Calculated properties

With r²SCAN on r²SCAN+rVV10 geometries, we obtain for 2H-MoSe₂ (P63/mmc) with 12.5% of the Mo atoms replaced by V (2.0×10²¹ cm⁻³) (layered bulk crystal, periodic neutral dopants, pristine r2SCAN+rVV10 cell, no SOC) (remark: not checked against measurements) a mean energy of the majority-spin V d level in the valence band (above the valence band edge) of -0.770 eV, a bottom of the majority-spin V d level in the valence band (above the valence band edge) of -1.08 eV, a top of the majority-spin V d level in the valence band (above the valence band edge) of -0.180 eV, a filling of the majority-spin V d level in the valence band of 96 % and a share on V of the majority-spin V d level in the valence band of 30 %.